When a free-standing (111) film of 6 cation layers cut from polar orthorhombic (Pca21) ZrO2 (polar axis c, with 1 × (OH⁻ added on the positive face and H⁺ added on the negative face), doped with 1 Ti for Zr per 46 Å² cell, dopants in the outermost cation layer at the polarization's positive face) is calculated with r2SCAN on r2SCAN+rVV10 geometries (remark: not checked against measurements; sensitive to the arrangement of H), the ΔE_vac(doped) − ΔE_vac(undoped) with ΔE_vac taken as positive minus negative polar face is 0.10 eV. When an isolated slab with 6 metal-atom layers built from bulk P21/c Hf0.5Zr0.5O2 in the (-111) orientation (Hf and Zr in alternate planes, with 2 H2O taken up on each face, doped with 1 Ge for Hf per 44 Å² cell, dopants in the second cation layer at the face with the higher vacuum level before doping) is calculated with r2SCAN+rVV10 (remark: not checked against measurements; sensitive to the arrangement of H), the vacuum-level shift on doping at the face where the level was initially higher minus that at the face where it was initially lower is 0.02 eV. We ran r2SCAN+rVV10 on a freestanding HfO2 membrane with (101) faces and 6 cation layers, derived from the tetragonal P42/nmc polymorph (indexed on a 3.6 × 3.6 × 5.2 Å cell, with 2 H2O taken up on each face, doped with 1 La for Hf and 1 interstitial H per 45 Å² cell, dopants in the middle layers) (remark: not checked against measurements; sensitive to the arrangement of H; its sign can depend on which middle layer the dopants took) and found that its vacuum-level shift on doping at the face where the level was initially higher minus that at the face where it was initially lower is 0.78 eV.